{"compound": "the gas-phase reaction B(iBu)3 → BH(iBu)2 + Me2C=CH2", "method": "PBE0-D3(BJ)//ωB97M-V", "remark": "the same calculation in ωB97M-V missed its lab check; the saddle lies below the separated products", "one-step enthalpy of the transition state relative to the reactants at 298 K [kJ/mol]": 112.0}
{"compound": "a-InGaZnO4", "system": "Ga atom (bonded to 4 O; 3.33 Å from the defect) at interstitial H (charge -1; as H on metal; nearest metals In at 1.9 Å, In at 2.0 Å, Zn at 3.3 Å, Zn at 3.3 Å and Ga at 3.3 Å)", "method": "HSE06 on r2SCAN geometries", "remark": "such values missed their lab check; a learned potential made the glass; usually not the lowest form at this charge", "⁷¹Ga NMR quadrupolar coupling parameter C_Q [MHz]": 22.2}
{"compound": "a-InGaZnO (In:Ga:Zn = 10:1:1) with one O atom replaced by F", "system": "n-type limit (EF at the CBM), chemical potentials set by ½F2 and ½O2, original first shell of the O site: Ga at 1.84 Å, In at 2.04 and 2.14 Å", "method": "DFT-r2SCAN", "remark": "a learned potential made the glass; not checked against measurements; one site in one model", "charged-state formation energy (q = +1) [eV]": -1.15}
{"compound": "the gas-phase ion-pair formation e⁻ + SiH3(iBu) → SiH3⁻ + iBu⁺ (rearranged) + e⁻", "method": "ωB97M-V//ωB97X-D3(BJ)", "remark": "not checked against measurements", "thermodynamic energy threshold E_thr at 0 K [eV]": 8.57}